Computed values

Calculations on RbCl2 [I4/mmm] with r2SCAN meta-GGA yield a lowest optical phonon at the zone centre (negative if imaginary) of 26.91 cm⁻¹.

With DFT (PBEsol), we obtain for CuLa2Si [Pmmm] a lowest optical phonon at the zone centre (negative if imaginary) of 62.43 cm⁻¹.